Computed values

Pt2RuV in P4/mmm, no. 123 was studied in r²SCAN, where its principal EFG component V_zz at the V site equals -1.13 ×10²¹ V/m², its EFG asymmetry (V) equals 0.00, its magnitude of the V quadrupole coupling constant equals 1.42 MHz, its V NQR frequency ν_NQR (highest line) equals 0.304 MHz, its principal EFG component V_zz at the Ru site equals -3.20 ×10²¹ V/m² and its EFG asymmetry (Ru) equals 0.00.